[LDA] bismuth antimonide(112̄0) surface (R3m), 6.6 Å film: surface energy γ = 0.58 J/m^2
[PBE] rock-salt indium monotelluride(001) surface, 12.6 Å film: density of states N(E) averaged over approximately EF ± 0.2 eV = 0.430 states/eV per atom
[LAK] Sc2AlN3 (Cmcm) (remark: doubtful: it includes the strain energy of another functional's geometry): formation enthalpy = -1.70 eV/atom
[PET-OMat-S (machine-learned potential)] AlGaIn₂P₄ (P3m1): atomic volume = 23.6 Å^3/atom
[PBEsol] HfSeTe, nanosheet: a = 3.790 Å, thickness between the outermost atoms = 3.351 Å
[PET-OMat-S (machine-learned potential)] AgCoAs₄(010) surface (P2₁/c), 6.0 Å film: surface energy γ = 0.43 J/m^2
[PBEsol] Cu₃Ni₂ (I4/mmm): a = 2.482 Å, unit cell dimension c = 17.67 Å, calculated density = 9.394 g/cc, mean nearest-neighbor separation = 2.478 Å, shortest interatomic distance d_min = 2.477 Å
[PBE] Al₅Cu(001) surface (P2/m), 20.0 Å film: density of states N(E) averaged over approximately EF ± 0.2 eV = 0.373 states/eV per atom